Calculated properties

Compound	Space group	System	Method	Remark	Result
a free-standing (101) film of 6 cation layers cut from tetragonal (P42/nmc) ZrO2	-	indexed on a 3.6 × 3.6 × 5.2 Å cell, bare, doped with 1 Hf for Zr per 45 Å² cell, dopants in the second cation layer	PBEsol on r²SCAN+rVV10 geometries	the same calculation in r2SCAN+rVV10 missed its lab check	segregation energy from the film's middle (negative if favorable) -0.008 eV per Hf
gas-phase ion-pair formation e⁻ + P(NH2)(NHtBu)2 → P(NH2)(NHtBu)⁻ + NHtBu⁺ (rearranged) + e⁻	-	-	B2GP-PLYP-D3(BJ)//ωB97X-D3(BJ)	not checked against measurements	thermodynamic threshold energy at 0 K 7.70 eV
interstitial O near the SiO2/Si0.75Ge0.25(001) interface, with the Si0.75Ge0.25 strained to Si	-	d = 0.8 Å from interface 2 into Si0.75Ge0.25, q = 0: 2 Si neighbours, q = -2: 2 Si neighbours	HSE06	one site in one model; one charge is only metastable; its rebonding leaves an atom further out short of a bond; this method missed its lab check; includes rebonding	mass-weighted atomic displacement on charge capture or emission, ΔQ (0/-2) 13.5 amu^½ Å
Al7BN8	Cm	interstitial Pd, an ordered alloy	r²SCAN with HSE06 band edges	a lower state may be missing	ZPL position for electron capture by a center of charge +1 3.41 eV; Franck-Condon shift dFC for capture of an electron by a center of charge +1 0.73 eV; mean phonon energy of the q → q − 1 electron-capture transition with q = +1 88 meV; lower bound on the electron–phonon coupling strength (Huang–Rhys S) for electron capture at defect charge +1 8.3; classical barrier for nonradiative electron capture in the +1 charge state 2.45 eV; emission linewidth at 300 K for electron capture by the +1 charge state 0.62 eV
HfO2	Pca21	La on Hf's site, net spin 3 μB at charge +2 and 2 μB at charge +1	HSE06	the same atoms are lower as another defect; the spin is unsure	mass-weighted structural difference ΔQ = (Σ mi ΔR_i²)^½ between charge states +2 and +1 3.18 amu^½ Å; peak atomic displacement for the +2/+1 charge-state pair 0.28 angstrom
a-InZnO (In:Zn = 5:1)	-	O atom (bonded to 3 In; 3.37 Å from the defect) at interstitial H (charge -1; as a hydroxyl; nearest metals Zn at 2.4 Å, In at 2.6 Å, In at 2.6 Å, In at 2.7 Å and In at 2.9 Å)	r2SCAN	not checked against measurements; a learned potential made the glass; metals trap two of the electrons, and in HSE06 such forms are almost never as stable as charge +1; includes a lasting rearrangement of the glass; without the cell's charged background, about 0.2 eV higher per unit of positive charge; with the core hole its sign may differ	initial-state O 1s core-level shift (CLS) from the mean O binding energy in the defect-free film -0.27 eV; defect-induced initial-state shift in the O 1s binding energy of the same atom 0.16 eV
Al3Sc	Pm-3m	randomly placed Ir atoms on Al sites, 2.9 per 100 lattice sites, or 4% of the Al sites	PBEsol	-	root mean square deviation (RMSD) of atomic positions from the lattice sites 0.06 angstrom; greatest principal strain in any simulation cell with respect to the perfect crystal of equal volume, uncertain by ≤2 points 0.4 %
amorphous Si3N4 surface terminated with 4.3 NH2 and 4.3 NH groups per nm²	-	band of the Si-N stretch of NH2 bonded to Si (mixed with the motion of the slab's own bonds; 6 modes per cell), 1.2 nm² surface cell	rev-vdW-DF2	one small patch, and a learned potential made the glass	mean internuclear distance r of the bonds taking part in the stretch 1.744 angstrom
one Br atom on free-standing monolayer h-BN with a single B vacancy whose 3 rim atoms are replaced by O	-	-	r²SCAN+rVV10	r2SCAN+rVV10 missed the one such barrier measured; bonds of the sheet break open	transition-state energy ETS for penetration (isolated-atom reference) 4.37 eV; transition-state energy for passing through the sheet, relative to ½ Br2 5.52 eV; ETS for crossing the sheet vs an adatom on the pristine sheet 4.89 eV
Si2N2O	Cmc21	Co on Si's site, net spin 5 μB at charge 0 and 4 μB at charge -1	r²SCAN + one-dimensional multiphonon theory with HSE06 coupling	other routes probably dominate; such values missed their lab check badly, and real capture can be far faster	hole capture cross-section σp at 300 K via direct multiphonon emission, defect charge q = -1 before capture 1.1e-16 cm²
a-GaZnO (Ga:Zn = 1:5)	-	O atom (bonded to 1 Ga and 3 Zn at 1.88 to 2.01 Å), no defects, quench #7	r2SCAN	such values missed their lab check; a learned potential made the glass	C_Q(¹⁷O) 1.43 MHz; quadrupolar asymmetry parameter ηQ 0.85
CHC(O)CO adsorbed on Ir(100)	-	-	rev-vdW-DF2	-	net charge of the adsorbed species by Bader analysis -0.60 e; work function change upon adsorption at one adsorbate per 1.19 nm² 0.10 eV; highest harmonic vibrational frequency of the adsorbate 2971 cm^-1
polar Pca2₁ phase of HfO2 with 6.25 cat.% Mg and compensating vacancies on 3.12% of O sites	-	polar-phase (001) in-plane lattice, ε∥ = -2%, this phase in its lowest-energy epitaxial orientation, single quasirandom Hf30Mg2O62 supercell	r²SCAN+rVV10	not checked against measurements	ΔE relative to the polar Pca2_1 film -26.3 meV per formula unit
unfunctionalized (0001) face of hexagonal La2O3	-	surface O atom (bonded to 4 La; 0.6 Å below the adsorbate-free surface's top heavy atom) beside intact adsorbed pyridine, adsorbed at an areal density of 0.83/nm²	r²SCAN on r²SCAN+rVV10 geometries	a little less sure, as it converged slowly	Q_Bader of O (final state, incl. core-hole charge) -0.84 e
α-germanium	-	Cd substitutional, at the measured lattice, charge -1, spin 1/2, about Cs symmetry, nucleus: Ge with 3 Ge at 2.41 to 2.45 Å and 1 Cd at 2.52 Å, 4.12 Å from the atom with the most spin, mean of 2 alike	r²SCAN on HSE06 geometries	probably depends on the cell's size; sensitive to the k-mesh; the isotropic part lacks core polarization	isotropic ⁷³Ge hyperfine constant -5.90 MHz; uniaxial part (A∥ − A_iso)/2 of the Ge-73 hyperfine tensor -2.22 MHz
gaseous CoOCl	-	name: chlorooxocobalt	binary-encounter-Bethe (BEB) theory on G0W0 levels//ωB97X-D3(BJ)	not checked against measurements	⟨σ_ion v⟩ for Maxwellian electrons at kT_e = 2 eV 1.2e-16 m³/s; ⟨σ_ion v⟩ for Maxwellian electrons at kT_e = 3 eV 1.2e-15 m³/s; ⟨σ_ion v⟩ for Maxwellian electrons at kT_e = 5 eV 9e-15 m³/s; ⟨σ_ion v⟩ for Maxwellian electrons at kT_e = 10 eV 5e-14 m³/s
GaF3(01-12) with one added GaF3 unit	-	reaction Ga* + 3 F* + 2 Zn(C2H5)2(g) → GaF(C2H5)2(g) + 2 ZnF(C2H5)(g) at the added Ga atom (originally bonded to 6 F), 2.01 nm² cell	HSE06-D3(BJ)//r²SCAN+rVV10	r2SCAN+rVV10 missed its lab check on which materials etch	overall reaction energy, normalized per atom removed 1.61 eV
amorphous 2:1:3 indium-gallium-zinc oxide	-	O atom (of a hydroxyl; neighbours Ga at 1.83 Å (which has 4 O), Zn at 2.11 Å (5 O), In at 2.47 Å (4 O); H at 1.015 Å; 1.02 Å from the defect) at interstitial H (charge -1; as a hydroxyl; nearest metals Ga at 2.3 Å, Zn at 2.6 Å, Ga at 2.6 Å, In at 2.8 Å and In at 2.8 Å)	r²SCAN ΔSCF	a learned potential made the glass; metals trap two of the electrons, and in HSE06 such forms are almost never as stable as charge +1; includes a lasting rearrangement of the glass; without the cell's charged background, about 0.2 eV higher per unit of positive charge	O 1s core-level shift (CLS) from the mean O binding energy in the pristine film 0.82 eV
gas-phase ligand exchange Ir(acac)(cod) + SiH(CH3)3 → IrH(cod) + Si(CH3)3(OC(CH3)(CHC(CH3)(O)))	-	acac: acetylacetonate, cod: 1,5-cyclooctadiene	r²SCAN-D4//ωB97X-D3(BJ)	not checked against measurements	ΔH_rxn at 298 K 150.3 kJ/mol
SnCu3	Pmmn	(010) cleavage, D0ₐ (b < c < a), cut across a 2.14 Å interplanar spacing, both faces terminated by Cu and Sn together	r2SCAN	-	surface broken bond density Db 45.9 per nm²; longitudinal elastic constant normal to the plane 213 GPa
(000-1) face of 4H-SiC with one H on each top C atom, after adsorbing 2.0 O atoms per nm²	-	removal of one surface atom as SiO(g), 0.98 nm² supercell	rev-vdW-DF2//r²SCAN+rVV10	not checked against measurements; a rebuilt layer, which a real surface needn't reach; an upper bound; on the hexagonally stacked one of this polytype's two terraces	energy of removal at the most favourable site found, using surface ligands where any are needed 4.27 eV
low-cristobalite SiO2(101) carrying 4.9 non-geminal silanols per nm², with 2.5 HF per nm² added	-	one impact of a neutral 25 eV Ar atom, perpendicular incidence, target point 0.1 Å from the highest Si, line 0.65 Å from F lying 0.4 Å above the top and 0.10 Å from Si lying 1.1 Å below the top, substrate at 0 K	r²SCAN molecular dynamics	one trajectory, not a mean	maximum depth d_max of Ar below the topmost host atom (negative above it) -0.26 angstrom; distance of closest approach between the projectile and any F atom 1.61 angstrom; distance of closest approach between the projectile and any H atom 2.45 angstrom; distance of closest approach between the projectile and any O atom 2.00 angstrom; distance of closest approach between the projectile and any Si atom 2.27 angstrom
amorphous 3:1:2 indium-gallium-zinc oxide	-	O atom (neighbours Zn at 2.04 Å (which has 5 O), In at 2.10 Å (5 O), In at 2.18 Å (5 O), In at 2.28 Å (5 O); 2.36 Å from the defect) at an O vacancy (charge +2; the missing O was bonded to 4 In; nearest metals In at 2.3 Å, In at 2.4 Å, In at 2.5 Å, In at 2.6 Å and Ga at 3.5 Å), 1 eV smearing, energy calibration from the experimental ZnO peak position	LAK with a full core hole on r²SCAN geometries	such values missed their lab check; a learned potential made the glass	onset energy of the oxygen K-edge NEXAFS spectrum at the 0.25 Mb level 531.39 eV; E_centroid (O K-edge XAS, 528–548 eV) 538.43 eV; location of the 1st of 5 maxima in the O K-edge absorption cross-section 532.7 eV; hν at the 2nd of 5 O K-edge absorption maxima 535.7 eV; O K-edge XAS peak energy E_peak (3rd of 5) 538.9 eV; O K-edge NEXAFS peak position (4th of 5) 542.6 eV
CH3CHOH coadsorbed with EtCp on Rh(111) (EtCp preadsorbed at 1.9 nm⁻²)	-	supercell area of 1.57 nm²	optB88-vdW//rev-vdW-DF2	the same calculation in rev-vdW-DF2 missed its lab check on clean surfaces; the clean surface's cell may differ in width	change in adsorption energy relative to the clean surface (positive = weaker binding) 0.18 eV